Calculated properties

[r2SCAN with HSE06 band edges] orthorhombic KTaP₂O₆(P₂O₇) (P2₁2₁2₁, orthorhombic), barium-for-potassium substitution (remark: further charges may be stable): transition level above valence band (+1/0) = 4.09 eV, transition level below conduction band (+1/0) = 1.35 eV
[r2SCAN with HSE06 band edges] Na2BeB2O5 (C2/c), F on O's site, site 8f at 0.17 0.09 0.87: transition level above valence band (+1/-1) = 4.95 eV, transition level below conduction band (+1/-1) = 1.81 eV
[HSE06] rhombohedral CdInPS (R3m, rhombohedral), nitrogen-for-sulfur substitution: transition level above valence band (0/-1) = 0.06 eV, transition level below conduction band (0/-1) = 1.52 eV
[HSE06] trigonal Hf₂N₂S (P3̄m1, trigonal), oxygen-for-nitrogen substitution: transition level above valence band (+1/0) = 1.75 eV, transition level below conduction band (+1/0) = 0.01 eV
[HSE06] orthorhombic YAgSnS₃ (Pnma, orthorhombic), sulfur vacancy, 4c (0.39, 0.25, 0.05) (remark: further charges may be stable): transition level above valence band (+2/0) = 1.17 eV, transition level below conduction band (+2/0) = 0.64 eV
[r2SCAN with HSE06 band edges] cubic Bi₃Ga₅O₁₂ (Ia3̄d, cubic), fluorine-for-oxygen substitution (remark: further charges may be stable): transition level above valence band (+1/-1) = 3.63 eV, transition level below conduction band (+1/-1) = 0.77 eV
[DD-RSH-CAM] zircon-type ZrSiO₄, hydrogen interstitial defect: transition level above valence band (+1/-1) = 5.87 eV, transition level below conduction band (+1/-1) = 2.14 eV
[HSE06] monoclinic HfSe₃ (P2₁/m, monoclinic), chlorine-for-selenium substitution, 2e (0.74, 0.25, 0.45): transition level above valence band (+1/0) = 0.90 eV, transition level below conduction band (+1/0) = 0.04 eV